| crystal | symmetry | theory | bulk modulus [GPa] |
|---|---|---|---|
| tetragonal NaTaO3 | P4/mbm, no. 127 | PET-OMAD-S+D3(BJ) (machine-learned potential) | 149 |